Simulation summary

| crystal | space group | system | expt. | functional | remark | result |
|---|---|---|---|---|---|---|
| FeMnAs | F-43m | - | - | PBEsol+DMFT | - | largest local d moment surviving at long times in the paramagnet 2.867 Bohr magnetons; largest instantaneous d-electron local moment 3.230 Bohr magnetons |
| La2Si2O7 | C2/m | - | La2Si2O7 (monoclinic, P21/c): density = 4.85 g/cm³ | DFT (r2SCAN) | - | mass density 4.587 g cm⁻³; mean nearest-neighbour distance 1.772 Å; a 7.262 Å; b 9.486 Å; unit-cell edge length c 4.772 Å; conventional unit-cell parameter β 100.8 degrees |
| ordered Cd0.8Zn0.2Se0.2Te0.8 | Cm | neutral cadmium vacancy (site 3 of 4), 30-atom cell | - | DFT (r2SCAN) | - | average outward breathing displacement of the defect's nearest neighbours -0.250 Å; displacement d_max of the most displaced host atom 0.306 Å |
| CoB2O4 | C2/c | gallium-for-cobalt substitution, 25% Ga | - | hybrid DFT (HSE06) | not the ground state | calculated energy gap between occupied and unoccupied states 2.351 eV; total spin moment ms of the cell 8 Bohr magnetons; maximum atom-resolved spin moment 2.545 Bohr magnetons |
| Ta2TiO6 | P42/mnm | neutral Ti vacancy, 36-atom cell | - | DFT (r2SCAN) | - | average outward breathing displacement of the defect's nearest neighbours 0.111 Å; displacement d_max of the most displaced host atom 0.143 Å |
| GeGaSbSe | P3m1 | two-dimensional crystal, 1 layer | - | HSE06+D3 | - | calculated electronic band gap 1.29 eV |
| Ga2PdRhLa | P4/nmm | neutral palladium on the rhodium site, 30-atom cell | - | hybrid DFT (HSE06) | - | density of electronic states g(E) within roughly 0.4 eV on either side of the Fermi level 0.453 states/eV per atom |
| Ca3SiO | Pm-3m | - | - | rev-vdW-DF2 | - | calculated energy gap between occupied and unoccupied states 0.000 eV |
| ordered In0.5Ga0.5As | R-3m | (11-20)-oriented surface, 9.6 Å film | - | hybrid DFT (HSE06) | doubtful: it includes the strain energy of another functional's geometry | surface energy 0.21 J/m² |
| Co5Ni | P-62m | - | - | PET-OMat-S (machine-learned potential) | - | volume per atom 10.8 Å3/atom |
| NiRuY2 | Fm-3m | neutral yttrium vacancy, 32-atom cell, from the pure elements | - | DFT (r2SCAN) | - | defect formation energy 3.93 eV |
| ordered Sr0.5Ca0.5ZrO3 | Pmn2_1 | - | - | DFT (r2SCAN) | - | mass density 5.012 g cm⁻³; mean nearest-neighbour distance 2.164 Å; a 8.113 Å; b 5.821 Å; unit-cell edge length c 5.698 Å; average nearest-neighbor distance around Sr (CN = 8) 2.687 Å |
| NbAlC | P4/nmm | neutral Nb vacancy, 48-atom cell | - | r2SCAN+D3(BJ)-ATM | - | density of electronic states g(E) within roughly 0.4 eV on either side of the Fermi level 0.422 states/eV per atom |
| ErSCl | Pmmn | two-dimensional crystal, 2 layers | - | r2SCAN+D3(BJ) | - | ionization potential 6.92 eV |
| Sn4Zn3AgCa2 | P-4m2 | neutral tin vacancy (site 1 of 3), 30-atom cell | - | DFT (r2SCAN) | - | displacement d_max of the most displaced host atom 2.712 Å |
| AgSr8 | I4/mmm | - | - | DFT (PBEsol) | - | stiffness matrix element C33 23.25 GPa; stiffness matrix element C44 13.49 GPa; Poisson's ratio from the Hill-averaged bulk and shear moduli 0.249 |
| HfSeTe | - | two-dimensional crystal | - | DFT (r2SCAN) | - | a 3.893 Å; b 20.17 Å; thickness excluding van der Waals radii 3.692 Å |
| PdBaSi3 | I4mm | (100)-oriented surface, 4.4 Å film | - | r2SCAN+SOC | - | surface energy 0.81 J/m² |
| Ni2TiLaGe2 | P-3m1 | (11-20)-oriented surface, 8.2 Å film | - | DFT (PBEsol) | - | work function φ 3.95 eV |
| Pd2Nb3 | I4/mmm | (101)-oriented surface, 8.3 Å film | - | r2SCAN+SOC | - | work function φ 4.21 eV |
| Ca3La3Sn4 | Amm2 | Y substituting for La (site 1 of 2), 1 in 9 | - | AM05 | doubtful: it includes the strain energy of another functional's geometry | energy of substitution 0.18 eV |
| Mg2Zn4S5N | Cm | close pair | - | BEEF-vdW | doubtful: it includes the strain energy of another functional's geometry | E(pair) − E(isolated defects) 0.008 eV |
| Mg3Cd3S5Te | Cm | - | - | hybrid DFT (HSE06) | - | calculated maximum gap around the Fermi energy 2.109 eV; calculated energy gap between occupied and unoccupied states 2.109 eV |
| NaNiO2 | Pmmn | - | - | BEEF-vdW | - | calculated electronic band gap 0.00 eV |
| Rh2Ir | I4_1/amd | (001)-oriented surface, 22.8 Å film | - | TM | - | work function φ 5.36 eV |
| ordered Cd0.6Hg0.4S0.6Se0.4 | C2 | indium-for-mercury substitution, 1 in 6 | - | DFT (r2SCAN) | - | energy of substitution -0.53 eV |
| ordered PbSe0.8Te0.2 | Immm | - | - | DFT (r2SCAN) | - | calculated electronic band gap 0.63 eV |
| ordered Hf0.6Zr0.4S0.4Se1.6 | Cm | - | - | r2SCAN+D3(BJ) | - | formation energy from the elements -1.63 eV/atom |
| SnInNi2Cu4 | Imma | - | - | hybrid DFT (HSE06) | - | density of electronic states g(E) within roughly 0.4 eV on either side of the Fermi level 0.315 states/eV per atom |
| Zn4O3S | I-42m | (100)-oriented surface, 9.6 Å film | - | HSE12s | - | ionization potential 5.04 eV |
| AlAg2Au5 | Pbam | - | - | hybrid DFT (HSE06) | doubtful: it includes the strain energy of another functional's geometry | formation energy from the elements -0.14 eV/atom |
| La2SrO4 | Fd-3m | barium-for-lanthanum substitution, 1 in 8 | - | DFT (PBEsol) | - | total spin moment ms of the cell 0.974 Bohr magnetons; maximum atom-resolved spin moment 0.149 Bohr magnetons |